DFT results

Compound & Functional & Result \\
\hline
O* on the Ag(111)-supported Au monolayer & the mean of r2SCAN and BEEF-vdW & adsorption energy ΔE_O at θ = 1/4 ML 0.13 eV; ΔΦ at 1/4 ML 0.76 eV; ΔE for exchanging the top two layers in the presence of oxygen -0.14 eV/atom \\
O-covered Al–Zn–Al(111) surface under a strain of +2% & the mean of r2SCAN and BEEF-vdW & adsorption energy ΔE_O at θ = 1/4 ML -4.62 eV; ΔΦ at 1/4 ML 0.12 eV; ΔE for exchanging the top two layers in the presence of oxygen 1.0 eV/atom \\
oxygen on a monolayer of Sc on Sc on Hf(0001) & RPA (GPAW) & adsorption energy ΔE_O at θ = 1/4 ML -6.22 eV \\
oxygen on Zr(0001) at +1% strain & r2SCAN (VASP, cutoff ev: 650, free layers: 2, k points: 12, layers: 4) & adsorption energy ΔE_O at θ = 1/4 ML -6.35 eV \\